DFT results

| formula | space group | case | method | remark | result |
|---|---|---|---|---|---|
| Mo2Ru4CuAl (11-20) surface | No. 166 | 6.4-Å-thick slab | r2SCAN+D3(BJ)+SOC | - | work function 4.80 eV |
| TiPd4 (110) surface | No. 87 | 13.1-Å-thick slab | r2SCAN+SOC | - | density of states within about 0.2 eV of the Fermi level 0.854 states/eV per atom |
| In2AlGa2P3S3 | No. 25 | - | DFT-PBEsol | - | longitudinal speed of sound in a polycrystal 4.516 km/s; transverse speed of sound in a polycrystal 2.476 km/s; elastic Debye temperature 289.5 K |
| Ta5Mo4Co (110) surface | No. 123 | 6.8-Å-thick slab | DFT-PBEsol | - | magnetic moment 0.04 μB/atom |
| CoPdNi14 | Amm2 | neutral Ni vacancy (site 3 of 7), 48-atom cell | DFT-PBEsol | - | density of states within about 0.4 eV of the Fermi level 1.493 states/eV per atom; spin polarisation near the Fermi level -67.59 %; largest spin moment on one atom 1.829 μB |
| cubic Laves phase YCo2 | Fd-3m | - | PBEsol+DMFT | - | largest lasting moment of a d shell in the paramagnet 0.397 μB; largest instantaneous moment of a d shell 1.507 μB |
| tantalum(IV) sulfide (TaS2) | - | As atom occupying a S lattice site in a sheet, 7.14% As doping | DFT-r2SCAN | doubtful: the cells may differ in a second way, such as a distortion that only some of them made, so their differences needn't come from the stated change | density of states within about 0.4 eV of the Fermi level 0.506 states/eV per atom |
| Cd2HgZn3Te6 | No. 157 | - | DFT-r2SCAN | - | volume 31.7 Å³/atom |
| La5Si2Sb | No. 69 | Ge atom occupying a Si lattice site, substituted fraction x = 1/8 | SOGGA | doubtful: it includes the strain energy of another functional's geometry | substitution energy -0.22 eV |
| Si7C5Ge2 | No. 119 | Bi atom occupying a Si lattice site (site 4 of 4), 14.3% Bi doping | r2SCAN+rVV10 | doubtful | density of states within about 0.4 eV of the Fermi level 0.243 states/eV per atom |
| K4Ag2SbBi | No. 38 | neutral Sb-site vacancy, calculated in a cell of 32 atoms | HSE12 | doubtful | net spin moment of the cell 1 μB |
| ZrSi2-type hafnium digermanide | - | - | rev-vdW-DF2 | - | density of states within about 0.4 eV of the Fermi level 0.287 states/eV per atom |
| Ti4SnTe8 | No. 166 | neutral interstitial N, calculated in a cell of 26 atoms | DFT (LDA) | doubtful | net spin moment of the cell 0.000 μB; largest spin moment on one atom 0.000 μB |
| NiPt3Ag2Cu2Al8 | No. 42 | - | DFT-r2SCAN | - | density 8.633 g/cm³; mean distance to the nearest neighbour 2.554 Å; lattice constant a 7.695 Å; lattice constant b 7.727 Å; lattice constant c 15.56 Å; mean distance from Pt to its 12 nearest neighbours 2.707 Å |
| ordered SrPt2Ga0.5Al1.5 | No. 115 | neutral Pt-on-Al antisite defect (4-fold site), calculated in a cell of 30 atoms | DFT-PBEsol | - | density of states within about 0.4 eV of the Fermi level 0.462 states/eV per atom |
| Co2Pt2Ni3 | R-3m | (11-20) surface, 3.9 Å film | PBEsol+DMFT | - | largest lasting moment of a d shell in the paramagnet 1.767 μB; largest instantaneous moment of a d shell 1.953 μB; mass enhancement of the quasiparticles 4.289 |
| Cd6Te4SSe | No. 8 | - | Stillinger-Weber (force field) | - | shear modulus (Hill average) 23.35 GPa; Young's modulus (Hill average) 60.01 GPa; highest zone-centre vibration of the computed cell 344.2 cm⁻¹; energy of mixing from Cd6S5Se and Cd6Te5Se in the Cm structure 12.89 meV/atom; Poisson's ratio (Hill average) 0.285; longitudinal speed of sound in a polycrystal 3.676 km/s |
| BaPbSrCaTe4 | P2/m | - | MACE-MPA-0 (machine-learned potential) | - | volume 37.7 Å³/atom |
| hexagonal InGaO3 | No. 194 | Rh atom occupying an In lattice site, substituted fraction x = 1/6 | DFT-r2SCAN | - | substitution energy 2.36 eV |
| Ga6N2P3As | No. 156 | Te atom occupying an As lattice site, substituted fraction x = 1/4 | DFT (LDA) | doubtful | net spin moment of the cell 0.002 μB; largest spin moment on one atom 0.000 μB |
| Mg2CdZn2Se5 | Imm2 | - | DFT (LDA) | - | calculated smallest direct gap 1.137 eV |
| CrTi2ZrN4 | No. 139 | - | MGGAC | - | density of states within about 0.4 eV of the Fermi level 0.400 states/eV per atom; spin polarisation near the Fermi level 16.17 %; largest spin moment on one atom 2.780 μB |
| Ca2CuFeO3S (100) surface | No. 129 | 7.5-Å-thick slab | DFT-PBEsol | - | work function 3.86 eV |
| WSTe | F-43m | Br substituting for S, 1 in 16 | DFT-HSE06 | doubtful: the cells may differ in a second way, such as a distortion that only some of them made, so their differences needn't come from the stated change | density of states within about 0.4 eV of the Fermi level 0.438 states/eV per atom |